| Compound | Symmetry | Case | Theory | Remark | Relative energy vs. the Cm ordering with 54% heteroatomic pairs [meV/atom] |
|---|---|---|---|---|---|
| Hg2CdZn2Se2Te3 | P1 | P1-ordered, unlike-pair fraction 59% | vdW-DF3-opt1 | doubtful: it includes the strain energy of another functional's geometry | 0.194 |